Calculations on the (1 0 0) monoclinic ordered In₀.₆Al₀.₄P₀.₈As₀.₂ surface (space group #5) (9.1 Å thick film) with DFT (PBEsol) yield a surface energy per unit area of 1.31 J m⁻².
Calculations on a (010) film of WPt3Ni (about 14 Å thick (on the ordered crystal's own axes)) with optB86b-vdW yield a density of states within about 0.2 eV of the Fermi energy of 0.904 states/eV per atom.
Calculations on lead replacing indium (Pb_In) in tetragonal Mg₆InSn (space group #123) (1-in-8 replacement) with DFT-LDA (remark: doubtful) yield a density of states within about 0.4 eV of the Fermi energy of 0.431 states/eV per atom.
With vdW-DF-C09, we obtain for a (101)-oriented film of RuIrCu (thickness ~10 Å, Rh replacing the outermost Cu atoms) a density of states within about 0.2 eV of the Fermi energy of 1.071 states/eV per atom.
Calculations on As substituting for Sn in MgLaSn (space group P63/mmc) (1 in 12) with optB88-vdW (remark: doubtful: it includes the strain energy of another functional's geometry) yield a substitution energy E_sub of -0.60 eV.
With HSE06@PBE, we obtain for trigonal ordered Si₀.₅Ge₀.₅ (space group #156) a calculated largest eigenvalue gap in the neighborhood of the Fermi level of 0.868 eV and a calculated HOMO-LUMO energy gap ΔEHL of 0.868 eV. In the lab, Si0.5Ge0.5 (alloy, amorphous) shows an optical gap of 1.43 eV (film, hydrogenated a-Si,Ge:H, about 50 at.% Ge, magnetron sputtered, Tauc plot).
Calculations on Te substituting for Se in a sheet of Hf2S3Se (1 in 6) with DFT (PBEsol) yield a conduction band minimum below the vacuum level of 5.26 eV.
Calculations on bismuth replacing tellurium (Bi_Te) (site 1 of 2) in monoclinic Zn₃SSeTe (space group #6) (1-in-4 replacement) with r²SCAN+D3(BJ) (remark: doubtful) yield a substitution energy E_sub of 2.11 eV.
With r²SCAN+SOC, we obtain for Lu substituting for Y in CaYIr4 (space group F-43m) (1 in 4) a density of states within about 0.4 eV of the Fermi energy of 0.766 states/eV per atom.
Calculations on a neutral zirconium-site vacancy (V_Zr) (5-fold site) in hexagonal Zr₅Sb₃ (space group #193) (Zr-rich case, periodic cell with 32 atoms) with DFT-LDA (remark: doubtful: it includes the strain energy of another functional's geometry) yield an E_form of 1.38 eV.
With DFT (PBEsol), we obtain for tetragonal Zr₄TaN₄ (space group #87) a lowest zone-centre optic mode frequency (negative when imaginary) of 152.3 cm^-1.
With PET-OMAD-S (machine-learned potential), we obtain for monoclinic CaAlSiN₃ (space group #4) an atomic volume of 11.7 Å³ per atom.
With DFT (PBEsol), we obtain for rhombohedral Sc₄PdCu₂Ga (space group #166) a lowest zone-centre optic mode frequency (negative when imaginary) of 69.91 cm^-1.
With HSE06 hybrid DFT, we obtain for the (1 1 0) tetragonal Mg₂Sc₂Cu surface (space group #139) (4.6 Å thick film) a calculated band gap of 0.00 eV.
Calculations on orthorhombic SnS (space group #62) with AM05 yield a calculated largest eigenvalue gap in the neighborhood of the Fermi level of 0.926 eV and a calculated HOMO-LUMO energy gap ΔEHL of 0.926 eV. In the lab, it shows a band gap of 1.1 eV.
Calculations on the (1 1 0) monoclinic Ba₂Mg₃Pt₂ surface (space group #12) (12.0 Å thick film) with BEEF-vdW (remark: doubtful: it includes the strain energy of another functional's geometry) yield a surface energy per unit area of 0.75 J m⁻².